First-principles data

Ge4S6SeTe (space group R3m); LAK; electronic DOS in a window of about ±0.4 eV centered on the Fermi energy 0.197 states/eV per atom
CoNiCuAl3 (space group P3m1, trigonal), under biaxial strain of +1.6% in the (11-20) plane, other dimensions fixed; HSE; calculated VBM–CBM gap 0.00 eV
Mg3ZnSi2 (space group Pn-3m); BEEF-vdW; calculated VBM–CBM gap 0.00 eV
TaNb6VSe4 (space group I4mm, tetragonal); LDA; electronic DOS in a window of about ±0.4 eV centered on the Fermi energy 0.624 states/eV per atom
Na2LiSb (space group P6_3/mmc, hexagonal); HSEsol; calculated VBM–CBM gap 1.27 eV
AgGaTe2 (space group P3m1, trigonal); rVV10; electronic DOS in a window of about ±0.2 eV centered on the Fermi energy 0.778 states/eV per atom
PdMgSn (space group F-43m, cubic); GGA-PBEsol; electronic DOS in a window of about ±0.2 eV centered on the Fermi energy 0.428 states/eV per atom; avg. Fermi velocity vF 9.917 10⁵ m/s; shear modulus (VRH average) 29.66 GPa; polycrystalline Young's modulus (Hill) 79.83 GPa; C11 125.4 GPa; C12 66.80 GPa
Ca3Al2O6 (space group I4/mmm, tetragonal); r²SCAN; directional harmonic mean hole mass ⟨1/mh*⟩⁻¹ 1.038 m₀
IrSnTe (space group P2_1/c, monoclinic), under biaxial strain of -4.5% in the (001) plane, other dimensions fixed; GGA-PBEsol; calculated lowest direct band-gap energy E_dir 0.703 eV
ordered Sc0.5In0.25Ga0.25N (space group R-3m, rhombohedral); r²SCAN; ρ_calc 6.092 g cm⁻³; average nearest-neighbor distance ⟨dNN⟩ 2.227 Å; lattice parameter a 3.194 Å; lattice parameter c 30.59 Å; mean Ga-site bond distance (CN = 6) 2.188 Å
ordered AgIn0.5Ga0.5Te2 (space group I-42m, tetragonal); r²SCAN+D3(BJ)-ATM; formation enthalpy -0.31 eV/atom
V5Pt (space group P-1, triclinic); HSE12; average volume per atom 13.2 Å^3/atom